VPt3, (001)-cut slab, film thickness ca. 9 Å, {0001} surface in the underlying hexagonal setting / r²SCAN (remark: doubtful) / mean density of states in a window of roughly ±0.2 eV centred on E_F 0.889 states/eV per atom / spin polarization near E_F 20.30 % / largest on-site spin moment 1.599 Bohr magnetons
La2AsSe (I41/amd), (001) surface, 6.1 Å film / HSE06 / mean density of states in a window of roughly ±0.2 eV centred on E_F 0.367 states/eV per atom